Calculated properties

With DFT (r2SCAN), we obtain for intermetallic Sc4Ni2CuZn (space group R-3m) an electric field gradient asymmetry η at the zinc nucleus of 0.00, an abs(CQ) for Zn of 1.60 MHz and a highest NQR transition frequency for Zn of 0.479 MHz.